Simulation summary

| crystal | space group | method | theoretical band-gap energy [eV] |
|---|---|---|---|
| NaLaRhH5 | P4/nmm | hybrid DFT (HSE06) | 0.69 |